When the reaction NH2* → NH2(g) (desorption of a radical) at a surface Si atom on otherwise H-passivated 4H-SiC(11-20) (neighbouring C capped by H, 1.07 nm² simulation cell) is calculated with rev-vdW-DF2//r²SCAN+rVV10 (remark: not checked against measurements), the desorption energy is 4.52 eV. When the reaction H* → H(g) (desorption of a radical) at a surface C atom on H-covered diamond(001)-2×1 (1.01 nm² cell) is calculated with rev-vdW-DF2//r²SCAN+rVV10 (remark: not checked against measurements), the desorption energy is 4.74 eV. We ran HSE06-D3(BJ)//r²SCAN+rVV10 on the reaction CH3* → CH3(g) (desorption of a radical) at a surface As atom on otherwise clean GaAs(001)-c(4×4)β (a neighbouring As bears nothing, the dimer is the middle one of its block, 1.28 nm² cell) (remark: not checked against measurements) and found that its desorption energy is 1.26 eV. When the reaction C2H5* → C2H5(g) (desorption of a radical) at a surface N adatom on GaN(0001)-2x2 (N adatoms, otherwise H-covered) (neighbouring Ga capped by H, 1.05 nm² simulation cell) is calculated with RPBE//r²SCAN+rVV10 (remark: not checked against measurements), the desorption energy is 3.31 eV. We ran rev-vdW-DF2//r²SCAN+rVV10 on the reaction CH3* → CH3(g) (desorption of a radical) at a surface Ga atom on otherwise pristine GaP(001)-2×4 in the mixed-dimer model (an adjacent P free of adsorbates, cell area 2.36 nm²) (remark: not checked against measurements) and found that its desorption energy is 1.44 eV. When the reaction Cl* → Cl(g) (desorption of a radical) at a surface Si atom on otherwise H-covered 4H-SiC(11-20) (a neighbouring C bears H, 1.07 nm² cell) is calculated with HSE06-D3(BJ)//r²SCAN+rVV10 (remark: not checked against measurements), the desorption energy is 4.95 eV. We ran RPBE//r²SCAN+rVV10 on the reaction C2H5* → C2H5(g) (desorption of a radical) at a surface N adatom on AlN(0001)-2x2 (N adatoms, otherwise H-covered) (neighbouring Al capped by H, 1.00 nm² simulation cell) (remark: not checked against measurements) and found that its desorption energy is 3.46 eV. We ran rev-vdW-DF2//r²SCAN+rVV10 on the reaction CH3* → CH3(g) (desorption of a radical) at a surface N adatom on otherwise H-covered InN(0001)-2×2 with N adatoms (a neighbouring In bears H, 1.30 nm² cell) (remark: not checked against measurements) and found that its desorption energy is 3.85 eV. We ran ωB97M-V//r²SCAN+rVV10 on the reaction Cl* → Cl(g) (desorption of a radical) at a surface Ga atom on GaN(0001) with co-adsorbed H on surrounding sites (0.75 ML H coverage, H on an adjacent Ga, 1.05 nm² surface cell) (remark: not checked against measurements) and found that its desorption energy is 4.81 eV.